First-principles data

Crystal; Space group; Case; Method; Substitution energy [eV]
ordered Mg0.5Cd0.5Te; #1; substitutional silver impurity at the cadmium site (site 1 of 2), 1 of 8 replaced; MACE-MPA-0 (machine-learned potential); 0.54
BaIn2Ir4Sn4 intermetallic; #121; substitutional gallium impurity at the tin site, 1 of 12 replaced; r²SCAN; 0.30